Calculated properties

Q: What does DFT (r2SCAN) give for AlIn₃PSb₃ in R3m (remark: doubtful)?
A: The electron effective mass is 0.05 electron masses.

Task: estimate the DFT (PBEsol) result for Ag₂O₉W₃ in P3̄m1.
Answer: density 8.734 g/cm³, mean distance to the nearest neighbour 2.041 Å, lattice constant a 5.470 Å, lattice constant c 6.686 Å and mean distance from the Ag site to its 12 nearest neighbours 2.731 Å

Task: estimate the DFT (r2SCAN) result for K2GeBr6 in P4/mnc.
Answer: electron effective mass 0.48 electron masses

Q: What does r²SCAN+rVV10 give for Ga₂IN in P6̄m2?
A: The density is 5.437 g/cm³, the mean distance to the nearest neighbour is 2.409 Å, the lattice constant a is 3.268 Å, the lattice constant c is 18.52 Å and the mean distance from the I site to its 3 nearest neighbours is 3.132 Å.

Q: What does PET-OMat-S (machine-learned potential) give for ordered ZnS₀.₆Se₀.₄ in I4̄m2?
A: The formation energy is -0.77 eV per atom.

Q: What does LAK give for MoWO5 in Fmm2?
A: The density of states within about 0.4 eV of the Fermi level is 0.418 states/eV per atom.

Q: What does PBE+D3(BJ) give for NaInCl4 in R-3m (at 3 GPa)?
A: The electron effective mass is 0.46 electron masses.

Q: What does LDA+SOC give for Cd in I4/mmm?
A: The computed band gap is 0.00 eV.
Experimentally, Cd (phase not stated) has a band gap of 0 eV (metallic, no gap).

Task: estimate the DFT (PBE) result for MoSi₄Ti in Amm2 (under biaxial strain of +1% in the (001) plane).
Answer: lattice constant a 3.599 Å, lattice constant b 3.520 Å, lattice constant c 13.60 Å, density 4.937 g/cm³, mean distance to the nearest neighbour 2.515 Å and shortest distance from Mo to its first shell of neighbours 2.617 Å

Task: estimate the SevenNet-l3i5 (machine-learned potential) result for HfO₆Sr₂Ti in I4/m.
Answer: volume 13.1 Å³ per atom

Task: estimate the rev-vdW-DF2 result for ordered W₀.₂₅Mo₀.₇₅O₃ in Pm (under biaxial strain of -0.5% in the (001) plane).
Answer: computed band gap 1.26 eV

Q: What does PET-OMat-S (machine-learned potential) give for BaBi₂Pd₂ in P4/mmm?
A: The bulk modulus is 48 GPa.